r²SCAN+rVV10 gives a proton bound to O at the 180° domain wall on (100) in tetragonal BaTiO3 (with a and b clamped to SrTiO3, charge +1, defect at (0.5, 0.5, 0) of the non-polar parent's cell, one defect per 65 Å² of wall) a shortest H bond length at the most stable site at the domain wall of 0.97 Å, a Bader charge of H at its most stable site at the domain wall of 0.53 e, a minimum H bond length in the lower-energy domain of 0.97 Å and a H Bader charge in the more stable domain of 0.53 e.
r²SCAN+rVV10 predicts that a proton bound to O at the 180° domain wall on (100) in tetragonal PbTiO3 (with a and b clamped to SrTiO3, charge +1, defect at (0, 0.5, 0.5) of the non-polar parent's cell, one defect per 65 Å² of wall) has a shortest H bond length at the most stable site at the domain wall of 0.97 Å, a Bader charge of H at its most stable site at the domain wall of 0.56 e, a minimum H bond length in the lower-energy domain of 0.97 Å and a H Bader charge in the more stable domain of 0.53 e.